Simulation summary

formula	symmetry	functional	remark	E_mix (ref. CaMg2Zn4 and CaIn2Zn4, both I4/mmm) [meV per atom]
tetragonal Zn8In3MgCa2	P-4m2, tetragonal	MS0	doubtful: it includes the strain energy of another functional's geometry	-24.67